clean TiN(100), reaction [C6H6N]* + NiCp2 → C5H5* + [C6H6N]Ni(C5H5) (NiCp2 = bis(cyclopentadienyl)nickel) at a full inhibitor layer of aniline (bound by aniline → C6H6N* + ½ H2; 4.5 per nm²), A = 1.78 nm², P = 10 Pa | transition-state theory on r²SCAN+rVV10 (remark: not checked against measurements; a structure isn't fully relaxed; from a constrained structure, not a true saddle; its electronic state is in doubt; with estimated vibrations) | Arrhenius parameter Ea for the rate constant from the adsorbed state at 250 °C 4.31 eV | log10 of the attempt frequency for reaction from the adsorbed state in s⁻¹ at 250 °C 12.9 | log10 of the rate constant from the adsorbed state in s⁻¹ at 250 °C -28.6